Calculations on a Zn atom (bonded to 5 O; 3.09 Å from the defect) at interstitial H (charge -1; as a hydroxyl; nearest metals Ga at 2.6 Å, Ga at 2.6 Å, Zn at 3.1 Å, Zn at 3.1 Å and Zn at 3.2 Å) in melt-quenched amorphous InGaZnO4 (quench rate 3 K/ps) with DFT (r2SCAN) (remark: such values missed their lab check; a learned potential made the glass; metals trap two of the electrons, and in HSE06 such forms are almost never as stable as charge +1; includes a lasting rearrangement of the glass) yield a quadrupole coupling C_Q of ⁶⁷Zn of 28.3 MHz and a field-gradient asymmetry η of 0.33.